{"formula": "near-interface N vacancy in Si3N4/GaN(1-100)", "case": "at a depth of 2.5 Å in amorphous Si3N4 from interface 2, 3-fold coordinated by Si", "xc": "DFT (r2SCAN)", "remark": "one site in one model; one charge is only metastable; the glass itself may hold the carrier; not converged with the cell's size; the same calculation in HSE06 missed its lab check", "Fermi level position above the GaN VBM where the stable charge state changes between +3 and +2 [eV]": 0.97, "Fermi level position above the GaN VBM where the stable charge state changes between +3 and +1 [eV]": 0.60}
{"formula": "interstitial H near the interface of Al2SiO5 on GaN(0001)", "case": "1.8 Å into the amorphous Al2SiO5 from interface 1, the Ga face, (0001), of GaN against Al2SiO5, bonded to 1 O at charge +1, bonded to 1 Si at charge -1", "xc": "HISS", "remark": "one site in one model; a metastable level in HSE06; includes a wider rearrangement of the stack; the H stays a proton, with its electrons on the stack's own atoms; not converged with the cell's size; the same calculation in HSE06 missed its lab check", "Fermi level position above the GaN VBM where the stable charge state changes between 0 and -1 [eV]": 1.43}
{"formula": "an O vacancy with 2 N in place of 2 O beside it near the interface of SiO2 on the polar faces of GaN", "case": "0.7 Å into the amorphous SiO2 from interface 1, the Ga face, (0001), of GaN against SiO2", "xc": "HISS", "remark": "one site in one model; the defect moves or rebonds away from this site; includes a wider rearrangement of the stack; the same calculation in HSE06 missed its lab check", "Fermi level position above the GaN VBM where the stable charge state changes between +1 and 0 [eV]": 1.65, "Fermi level position above the GaN VBM where the stable charge state changes between 0 and -1 [eV]": 3.91}
{"formula": "Ga vacancy decorated with H near the interface of an Al2O3 overlayer on GaN(0001)", "case": "0.8 Å deep in GaN, interface 1, Ga-face (0001) GaN/Al2O3", "xc": "TASK", "remark": "one site in one model; a metastable level in HSE06; a broken-symmetry spin state; the same calculation in HSE06 missed its lab check", "Fermi level position above the GaN VBM where the stable charge state changes between 0 and -1 [eV]": 0.54}
{"formula": "near-interface Ga vacancy, HfO2 on (0001) GaN", "case": "3.5 Å into GaN from interface 1, Ga-face GaN (0001) / HfO2, 4-fold N coordination", "xc": "DFT (r2SCAN)", "remark": "one site in one model; the defect moves or rebonds away from this site; includes a wider rearrangement of the stack; the same calculation in HSE06 missed its lab check", "Fermi level position above the GaN VBM where the stable charge state changes between +3 and +2 [eV]": 0.75, "Fermi level position above the GaN VBM where the stable charge state changes between +2 and -2 [eV]": 1.03}
{"formula": "Ga vacancy near the interface of coherently strained Al0.5Ga0.5N on GaN(0001)", "case": "1.0 Å into GaN from interface 1, Ga-face GaN (0001) / Al0.5Ga0.5N, 4-fold N coordination", "xc": "TASK", "remark": "one site in one model; a metastable level in HSE06; the defect moves or rebonds away from this site; includes a wider rearrangement of the stack; the same calculation in HSE06 missed its lab check", "Fermi level position above the GaN VBM where the stable charge state changes between +3 and +2 [eV]": 0.46}
{"formula": "O on N's site with added H near the interface of pseudomorphic Al0.25Ga0.75N on GaN(0001)", "case": "4.2 Å into the GaN from interface 1, the Ga face, (0001), of GaN against Al0.25Ga0.75N", "xc": "DFT (r2SCAN)", "remark": "one site in one model; a metastable level in HSE06; the passivant doesn't stay bonded at the defect; the same calculation in HSE06 missed its lab check", "Fermi level position above the GaN VBM where the stable charge state changes between +1 and 0 [eV]": 0.84}